{"compound": "first TS in the Ge-O bond-breaking reaction of OH⁻(aq) with the GeO₂ model cluster Ge(OH)₃-OGe(OH)₃", "system": "1 further explicit water, etchant at 1 mol/L, associative path; at this point: Ge-O forms and H transfer", "method": "B3LYP-D4/C-PCM", "Ge-O distance (bond to the leaving group) [Å]": 1.810, "magnitude of the imaginary frequency [cm-1]": 687, "Ge-O distance (forming bond) [Å]": 2.098, "angle between the forming bond and the bond to the leaving group [degrees]": 87}
{"compound": "fifth transition state in the aqueous cleavage of the Ge-O bond of GeF3-OSi(OH)3 (a cluster model of a silicate of Ge) by HCl", "system": "3 further explicit waters, etchant at 1 mol/L, its parts already together, associative path; at this point: Ge-O breaks", "method": "B3LYP-D4/C-PCM", "Ge-O distance (bond to the leaving group) [Å]": 2.963, "magnitude of the imaginary frequency [cm-1]": 36}
{"compound": "third activated complex of the reaction in which HF splits the germanium–oxygen bond of Ge(OH)-OGeOH (a cluster mimicking GeO) in aqueous solution", "system": "3 further explicit waters, etchant at 1 mol/L, associative path; at this point: H transfer", "method": "B3LYP-D4/C-PCM", "Ge-O distance (bond to the leaving group) [Å]": 1.953, "magnitude of the imaginary frequency [cm-1]": 572}
{"compound": "the gas-phase protolysis GeH3OCH3 + CH3OH → GeH2(OCH3)2 + H2", "method": "ωB97X-D3(BJ)", "Ge-O distance (new bond in the first product) [Å]": 1.77, "Ge-O Mayer bond order (new bond in the first product)": 1.02, "Hirshfeld charge on the Ge in the first product [e]": 0.48, "H-H distance (new bond in the second product) [Å]": 0.76, "H-H Mayer bond order (new bond in the second product)": 1.00}
{"compound": "second intermediate in the aqueous cleavage of the Ge-O bond of Ge(GeH3)2(OH)-OGeH3 (a cluster model of germanium's native oxide) by H3PO4", "system": "3 further explicit waters, etchant at 1 mol/L, associative path; at this point: adduct", "method": "B3LYP-D4/C-PCM", "Ge-O distance (bond to the leaving group) [Å]": 2.010}
{"compound": "first intermediate in the cleavage of the Ge–O bond of the GeO₂ cluster model Ge(OH)₃-OGe(OH)₃ by H₃PO₄ in aqueous solution", "system": "6 further explicit waters, etchant at 1 mol/L, associative path; at this point: adduct", "method": "B3LYP-D4/C-PCM", "Ge-O distance (bond to the leaving group) [Å]": 1.799}
{"compound": "the second intermediate in the aqueous cleavage of the Ge-O bond of Ge(OH)F2-OSiH3 (a cluster model of SiGe's oxide) by HF", "system": "3 further explicit waters, etchant at 1 mol/L, associative path; at this point: adduct", "method": "B3LYP-D4/C-PCM", "Ge-O distance (bond to the leaving group) [Å]": 1.810}
{"compound": "intermediate in the aqueous cleavage of the Ge-O bond of GeH(GeH3)2-OH (a cluster model of germanium) by F⁻", "system": "3 further explicit waters, etchant at 1 mol/L, associative path; at this point: adduct", "method": "B3LYP-D4/C-PCM", "Ge-O distance (bond to the leaving group) [Å]": 1.924, "Ge-F distance (new bond) [Å]": 2.339, "angle between the new bond and the bond to the leaving group [degrees]": 174}
{"compound": "third transition state in the aqueous cleavage of the Ge-O bond of Ge(OH)F2-OSiH3 (a cluster model of SiGe's oxide) by HF with H3O⁺", "system": "3 further explicit waters, etchant at 1 mol/L, its parts already together, associative path; at this point: 2 H transfers", "method": "B3LYP-D4/C-PCM", "Ge-O distance (bond to the leaving group) [Å]": 1.916, "magnitude of the imaginary frequency [cm-1]": 295}
{"compound": "second intermediate (Int2) for HF₂⁻ attack on Ge(OH)₃-OGe(OH)₃ (a cluster representing GeO₂) leading to Ge–O bond rupture in water", "system": "6 further explicit waters, etchant at 1 mol/L, associative path; at this point: adduct", "method": "B3LYP-D4/C-PCM", "Ge-O distance (bond to the leaving group) [Å]": 2.023, "Ge-F distance (new bond) [Å]": 1.842, "angle between the new bond and the bond to the leaving group [degrees]": 176}
{"compound": "second transition state in the aqueous cleavage of the Ge-O bond of GeF3-OSi(OH)3 (a cluster model of a silicate of Ge) by acid hydrolysis with H3O⁺", "system": "3 further explicit waters, etchant at 1 mol/L, associative path; at this point: Ge-O forms", "method": "B3LYP-D4/C-PCM", "Ge-O distance (bond to the leaving group) [Å]": 1.756, "magnitude of the imaginary frequency [cm-1]": 77, "Ge-O distance (forming bond) [Å]": 3.122, "angle between the forming bond and the bond to the leaving group [degrees]": 74}
{"compound": "first saddle point on the reaction path for Ge–O bond rupture by HF in water-solvated GeH(SiH₃)₂-OH (cluster model for SiGe)", "system": "3 further explicit waters, etchant at 1 mol/L, associative path; at this point: Ge-F forms and 4 H transfers", "method": "B3LYP-D4/C-PCM", "Ge-O distance (bond to the leaving group) [Å]": 1.957, "magnitude of the imaginary frequency [cm-1]": 470, "Ge-F distance (forming bond) [Å]": 2.260, "angle between the forming bond and the bond to the leaving group [degrees]": 170}